PET-MAD-S 1.6 (machine-learned potential) gives Rb2AgF3 (space group Immm) a lowest optical phonon at the zone centre (negative if imaginary) of -57.43 cm⁻¹.
DFT (PBEsol) predicts that TaVNi6 (space group Cmmm) (+1% uniaxial strain along [100]) has a lowest optical phonon at the zone centre (negative if imaginary) of 115.4 cm⁻¹.
DFT-LDA predicts that NbVMo2 (space group Fm-3m) has a lowest optical phonon at the zone centre (negative if imaginary) of 209.6 cm⁻¹.
DFT (PBEsol) gives Pb5S4Se (space group I4/mmm) a lowest optical phonon at the zone centre (negative if imaginary) of 25.85 cm⁻¹.
HSE06 hybrid DFT gives Zr4Te3Se (space group C2) a lowest optical phonon at the zone centre (negative if imaginary) of 97.39 cm⁻¹.
PET-OMAD-S (machine-learned potential) gives InAuSb2 (space group Cmmm) a lowest optical phonon at the zone centre (negative if imaginary) of 48.68 cm⁻¹.
PET-OMat-S (machine-learned potential) gives VFe4AlGe2 (space group R-3m) (on the lattice of VFe4AlSi2) a lowest optical phonon at the zone centre (negative if imaginary) of 170.8 cm⁻¹.
r2SCAN meta-GGA gives Na2HgSiS2Se2 (space group Fmm2) a lowest optical phonon at the zone centre (negative if imaginary) of 27.41 cm⁻¹.